First-principles data

Calculations on the nitrogen-on-oxygen substitutional defect in InGaZnO₄ (amorphous, low density, 4.75 g/cm³) (O position, pre-defect bond distances (Å): 1.88 (Ga), 2.01 (Zn), 2.26 (In), 2.45 (In)) with HSE06 (remark: a learned potential made the glass; not checked against measurements, and a related check on crystals missed; one site in one model) yield a reaction energy of filling the O vacancy (negative if favourable) (from ½N2, charge 0 when empty and -1 when filled, Fermi level at the conduction band minimum) of -0.64 eV and a reaction energy of filling the O vacancy (negative if favourable) (from ½N2, charge +2 when empty and -1 when filled, Fermi level at the conduction band minimum) of -0.78 eV.